formula	space group	system	method	remark	result
PdAgO2	C2/m	-	MS0	-	calculated electronic band gap 0.5 eV
B2 CoGa	Pm-3m	Na substituting for Ga, 1 in 16	MS-PBEl	doubtful: it includes the strain energy of another functional's geometry	substitution energy 2.3 eV
TaMo8	I4/mmm	(100) surface, 9.4 Å film	r²SCAN	doubtful	near-Fermi-level density of states (DOS, window half-width ≈ 0.2 eV) 0.913 states/eV per atom
Ge2Si	Cm, no. 8	point defect Ga_Si (site 2 of 4), Ga doping level: 6.25%	HSE	-	calculated widest gap in the density of states around E_F 0.671 eV; calculated gap between the highest occupied and lowest unoccupied levels 0.000 eV
Zr2CuTe4	Fd-3m, no. 227	neutral point defect Zr_Cu, 28-site supercell	GGA-PBEsol	-	near-Fermi-level density of states (DOS, window half-width ≈ 0.4 eV) 0.637 states/eV per atom
Ru5Rh2Al7	P2/m, no. 10	point defect Si_Al (site 3 of 4), 1/14 substitution	PET-OMAD-S (machine-learned potential)	-	substitution energy -0.5 eV
YTa3N6	P21/m, no. 11	-	HSE	-	formation energy from the elements -1.2 eV per atom
Hf2ZrS4Se2	C2, no. 5	-	r2SCAN+D3(BJ)	-	volume per atom 24 Å^3/atom
BaSc2Se4O12	P-1, no. 2	point defect Fe_Se (site 2 of 2), 1/8 substitution	HSE	-	a-axis length 5.314 Å; unit-cell parameter b 7.019 Å; cell parameter along the c axis 8.162 Å; mean dopant–neighbour distance over the 3 closest atoms 1.725 Å; relative change in mean atomic volume -1.164 %
ZrInSb2	Amm2	Ti substituting for Zr, 1 in 6	MS-PBEl	-	near-Fermi-level density of states (DOS, window half-width ≈ 0.4 eV) 0.371 states/eV per atom
α-GeTe	R3m	Fe substituting for Ge, 6.25% Fe	GGA-PBEsol	-	net spin magnetization integrated over the cell 4 Bohr magnetons; maximum local spin moment 3.083 Bohr magnetons
WMo3S2Se6	Pm, no. 6	-	r2SCAN+rVV10	-	a-axis length 5.659 Å; unit-cell parameter b 3.270 Å; cell parameter along the c axis 13.00 Å
B2 VRu	Pm-3m	Pt substituting for V, 1 in 16	r²SCAN	-	substitution energy -0.5 eV
ZrNi5As	P4/mmm	-	r²SCAN	-	near-Fermi-level density of states (DOS, window half-width ≈ 0.4 eV) 0.418 states/eV per atom
RbBeI3	C2/m, no. 12	-	r²SCAN	-	calculated electronic band gap 4.6 eV
ZnSnP2 (zinc tin phosphide)	Fdd2, no. 43	-	r²SCAN	-	volume per atom 23 Å^3/atom
Hf4Cr3C2N5	R3m, no. 160	-	PET-OMat-S (machine-learned potential)	-	elastic stiffness constant C44 75.61 GPa; VRH Poisson's ratio 0.287
In5Ga2As7	Cm, no. 8	point defect Sn_Ga (site 1 of 2), 1/6 substitution	HSE	doubtful: it includes the strain energy of another functional's geometry	substitution energy 1.1 eV
Mg2YAu2	I4/mmm, no. 139	point defect Ag_Au, 1/10 substitution	r2SCAN+SOC	-	near-Fermi-level density of states (DOS, window half-width ≈ 0.4 eV) 0.506 states/eV per atom
H2Pb3O3I2	P-1, no. 2	neutral point defect V_I (1-fold site), 40-site supercell	r²SCAN	-	net spin magnetization integrated over the cell 1 Bohr magnetons; maximum local spin moment 0.130 Bohr magnetons
SnGeTe2	Pm, no. 6	point defect In_Ge (site 2 of 2), 1/8 substitution	HSE	-	calculated widest gap in the density of states around E_F 0.355 eV; calculated gap between the highest occupied and lowest unoccupied levels 0.000 eV
Ca3VN3	Cmcm, no. 63	point defect Pb_V, 1/4 substitution	r2SCAN+rVV10	doubtful	calculated widest gap in the density of states around E_F 0.436 eV
Ag2CuSnSe4	I-4, no. 82	-	GGA-PBEsol	-	bulk modulus 61 GPa
TlInF3	C2/m, no. 12	-	r²SCAN	-	a-axis length 15.27 Å; unit-cell parameter b 4.338 Å; cell parameter along the c axis 5.752 Å; D_calc 6.753 g/cm^3; mean NN distance 2.228 Å; β angle of the conventional unit cell 103.8 deg
CdZnS2	P-4m2	(100) surface, 17.7 Å film	HSE	-	mean NN distance 2.403 Å; film thickness t from the outermost nuclear positions 16.48 Å; smallest interatomic separation 2.287 Å
Hf6ZrNbN8	C2	-	PET-OMat-S (machine-learned potential)	-	G_VRH 129.0 GPa; Young's modulus (Voigt–Reuss–Hill average) 331.1 GPa; highest Γ-point phonon frequency of the simulation cell 526.1 cm^-1; ΔH_mix relative to Hf3NbN4 (C2/c) and Hf3ZrN4 (C2/c) -1.399 meV per atom; VRH Poisson's ratio 0.283; polycrystalline P-wave velocity 5.918 km s⁻¹
CoCu2	I4/mmm	(001) surface, 11.0 Å film	GGA-PBEsol	-	workfunction 4.7 eV
ZrIn2(001) surface	I41/amd, no. 141	t_film = 13.6 Å	r²SCAN	-	near-Fermi-level density of states (DOS, window half-width ≈ 0.2 eV) 0.368 states/eV per atom
B20 PtAl	-	point defect Ru_Al, 1/16 substitution	PBEsol+DMFT	-	largest paramagnetic-state d-shell local moment at long times 0.504 Bohr magnetons; largest instantaneous d-shell magnetic moment 1.606 Bohr magnetons
Ru4NiGe5	C2/m, no. 12	-	PET-OMat-S (machine-learned potential)	-	volume per atom 14 Å^3/atom
1T'-TaTe2	C2/m	P substituting for Te (site 2 of 3), 1 in 18	r2SCAN+D3(BJ)	-	mean dopant–neighbour distance over the 3 closest atoms 2.500 Å
Ba2ScZrO6	Fm-3m, no. 225	point defect Hf_Zr, 1/4 substitution	r2SCAN+rVV10	-	near-Fermi-level density of states (DOS, window half-width ≈ 0.4 eV) 0.710 states/eV per atom